Q: What does hybrid DFT (HSE06) give for CaYAsS (R3m)?
A: The directional harmonic mean hole mass ⟨1/mh*⟩⁻¹ is 0.382 m_e, the VRH shear modulus G is 45.61 GPa, the E_VRH is 111.0 GPa, the c11 is 127.1 GPa, the c12 is 34.35 GPa and the c13 is 37.92 GPa.

Task: estimate the r²SCAN+D3(BJ)-ATM result for CaP4 (P21/c).
Answer: directional harmonic mean hole mass ⟨1/mh*⟩⁻¹ 0.569 m_e

Task: estimate the hybrid DFT (HSE06) result for KLi2Sb (Pmmn).
Answer: directional harmonic mean hole mass ⟨1/mh*⟩⁻¹ 0.365 m_e

Task: estimate the rev-vdW-DF2 result for iridium(III) bromide (C2/m).
Answer: directional harmonic mean hole mass ⟨1/mh*⟩⁻¹ 1.345 m_e

Task: estimate the r²SCAN+SOC result for BaTlSb (P63mc).
Answer: directional harmonic mean hole mass ⟨1/mh*⟩⁻¹ 0.336 m_e

Q: What does DFT-PBEsol give for CoAsTe (P213) (remark: doubtful)?
A: The directional harmonic mean hole mass ⟨1/mh*⟩⁻¹ is 0.337 m_e.

Task: estimate the BLYP result for MgCd2SSe2 (Immm) (remark: doubtful: the gap is so narrow that the bands may be inverted).
Answer: directional harmonic mean hole mass ⟨1/mh*⟩⁻¹ 0.508 m_e

Task: estimate the r²SCAN+D3(BJ) result for a sheet of InSiS3 (C2/m) (1 layer).
Answer: directional harmonic mean hole mass ⟨1/mh*⟩⁻¹ 0.845 m_e

Q: What does OFR2 give for ReMoVSe5Te (Cm)?
A: The directional harmonic mean hole mass ⟨1/mh*⟩⁻¹ is 1.805 m_e.

Q: What does HSE06+D3 give for CaCdI4 (C2/m) (remark: doubtful)?
A: The directional harmonic mean hole mass ⟨1/mh*⟩⁻¹ is 0.847 m_e.

Task: estimate the rVV10 result for Zr2TiS4Se2 (Cm).
Answer: directional harmonic mean hole mass ⟨1/mh*⟩⁻¹ 0.268 m_e

Task: estimate the TASK result for a 2D sheet of SnTeS4 (Pmn21) (1-layer-thick film).
Answer: directional harmonic mean hole mass ⟨1/mh*⟩⁻¹ 0.563 m_e

Task: estimate the DFT (r2SCAN) result for CuAg3Bi2O6 (Pc) (remark: doubtful).
Answer: directional harmonic mean hole mass ⟨1/mh*⟩⁻¹ 1.988 m_e

Q: What does GLLB-SC give for GeSeS (Pc)?
A: The directional harmonic mean hole mass ⟨1/mh*⟩⁻¹ is 0.578 m_e.

Q: What does SG4 give for RbAgAu2Se2 (C2/m)?
A: The directional harmonic mean hole mass ⟨1/mh*⟩⁻¹ is 0.413 m_e, the VRH shear modulus G is 7.46 GPa, the E_VRH is 18.62 GPa, the highest Γ-point phonon frequency of the simulation cell is 254.7 cm-1, the mixing energy relative to RbAg3Se2 and RbAu3Se2 in the P-3m1 structure is -13.77 meV/atom and the ν (Hill average) is 0.247.

Task: estimate the LAK result for Li6AsPS2Se6 (Cm).
Answer: directional harmonic mean hole mass ⟨1/mh*⟩⁻¹ 1.239 m_e

Q: What does r²SCAN+rVV10 give for CaMgP2Se6 (R3)?
A: The directional harmonic mean hole mass ⟨1/mh*⟩⁻¹ is 1.178 m_e.

Q: What does mTASK give for Sn4S7O (R3m) (remark: doubtful)?
A: The directional harmonic mean hole mass ⟨1/mh*⟩⁻¹ is 1.151 m_e.

Q: What does r²SCAN+SOC give for BeCu2Br4 (I-42m)?
A: The directional harmonic mean hole mass ⟨1/mh*⟩⁻¹ is 1.471 m_e.

Task: estimate the DFT (r2SCAN) result for CsRb2MgBr5 (Immm) (remark: doubtful).
Answer: directional harmonic mean hole mass ⟨1/mh*⟩⁻¹ 2.233 m_e

Q: What does DFT (r2SCAN) give for Pb3Hg3SeTe2S3 (Cm) (remark: doubtful)?
A: The directional harmonic mean hole mass ⟨1/mh*⟩⁻¹ is 0.753 m_e.

Q: What does r²SCAN+rVV10 give for stishovite (silica)?
A: The directional harmonic mean hole mass ⟨1/mh*⟩⁻¹ is 1.234 m_e.

Task: estimate the HSE06+D3(BJ) result for At2Br (C2) (remark: doubtful).
Answer: directional harmonic mean hole mass ⟨1/mh*⟩⁻¹ 0.585 m_e

Task: estimate the mBJ result for Mg3S2Se (Cm).
Answer: directional harmonic mean hole mass ⟨1/mh*⟩⁻¹ 0.896 m_e